At the HSE level, a Mg_Cd center in CdAs2 (I4122, no. 98) (1 out of 8) shows a computed maximum bandgap in the neighbourhood of the Fermi energy of 1.076 eV and a computed gap between the highest occupied and lowest unoccupied levels of 1.076 eV. Experimentally, undoped CdAs2 (I4122) has a band gap of 1.0 eV (approximate value, crystalline).
At the MGGAC level, the AlTa2Zr3C2 (11-20) surface (P3m1, no. 156) (thickness t = 6.3 Å) shows an electron work function of 3.29 eV.